Simulation summary

Crystal & Space group & System & Theory & Remark & Result \\
\hline
InGaZnO4 (IGZO) & P2/m & Mg(Zn)–Hf(In), Ga and Zn ordered in rows, charge +1, on the In site with 6 O at 2.17 to 2.23 Å, atom: Hf with 7 O at 2.07 to 2.33 Å, part of the defect & HSE06 ΔSCF on r2SCAN geometries & such values missed their lab check, which had only other elements; the frozen core may make Hf's shifts 10 to 20% too large & Hf 4f core-level binding energy shift relative to substitutional Hf on the Ga site in charge state +1 0.36 eV \\
the reaction SiCl(CH3)3* → Si(CH3)3* + Cl* on Ni(111) & - & - & harmonic transition-state theory on RPBE//rev-vdW-DF2 & - & base-10 logarithm of the per-site reverse rate constant in s⁻¹ at 300 °C and unit coverages 1.4; log10 γ at 300 °C, γ = reaction probability per gas-surface collision -16.6 \\
Si(OSiH3)2(OH)-NHSiH3 (solvent: water) & - & reactant state, dash marks the bond to be attacked & ωB97M-V/SMD//B3LYP-D4 & - & Wiberg bond index (WBI) for the Si-N bond to the departing group 0.78; q_IAO(central Si) 1.91 e; partial charge on the leaving nitrogen from intrinsic atomic orbital analysis -1.21 e; HOMO energy -9.947 eV; lowest virtual orbital energy εL (possibly a diffuse state) 0.745 eV \\
perovskite SrTiO3 with 1 Mg for Ti and 2 Nb for Ti in 4 formula units & - & lowest arrangement found, stress-free, space group P1, pseudocubic axes a ≤ b ≤ c & DFT-LDA & the same calculation in r2SCAN+rVV10 missed its lab check; functionals disagree on how polar it is; the cell is polar, so this may be a frozen ferroelectric's response; omits the quantum motion that keeps real SrTiO3 non-polar & frequency of the soft mode polarized along a 62 1/cm; soft-mode frequency ωs in the b direction 62 1/cm; frequency of the soft mode polarized along c 46 1/cm; soft-mode fraction of the ionic dielectric constant along a 0.26; proportion of the ionic dielectric response along b arising from the soft phonon 0.53; soft-mode share of the c-axis lattice permittivity 0.53 \\
bare Cu(111) surface & - & C atom (bonded to 2 C and S) of intact adsorbed PhSH, surface coverage 1.14 nm⁻² & PBEsol ΔSCF on r2SCAN+rVV10 geometries & its lab check passed, but had no case like this & binding energy Eb of the carbon 1s level with respect to the Fermi energy after calibration to one experimental line 285.24 eV \\
gas-phase reaction AlH(CH3)Br → Al(CH3) + HBr & - & - & r2SCAN-D4//PBE0-D3(BJ) & the same calculation in ωB97M-V missed its lab check on main-group barriers; the saddle lies below the separated products & enthalpy of activation at 298 K for a single step 260.4 kJ/mol \\
a (100) superlattice of rutile TiO2 and ZrO2 & - & 3 and 1 cation planes in turn, stress-free, space group P2, the ideal rutile cell's axes & DFT-LDA & the same calculation in PBEsol on the r2SCAN+rVV10 structure missed its lab check & electronic dielectric constant along a 6.66; high-frequency relative permittivity ε∞ in the b direction 6.72; cc component of the high-frequency dielectric tensor ε∞ 7.54 \\
elementary step HN(CH3)2* → N(CH3)2* + H* at the Al/Rh-terminated (110) surface of RhAl & - & - & RPBE//rev-vdW-DF2 & not checked against measurements & ΔrE for separately adsorbed species 0.37 eV \\